Calculated properties

[r2SCAN] Be in P63/mmc, under (0001)[1-100] shear, all other stress components relaxed: length of the most stretched Be–Be bond at 14% shear strain = 2.462 Å, length of the most stretched Be–Be bond at 14.9% shear strain = 2.491 Å, length of the most stretched Be–Be bond at 15.8% shear strain = 2.527 Å, length of the most stretched Be–Be bond at 17.5% shear strain = 2.616 Å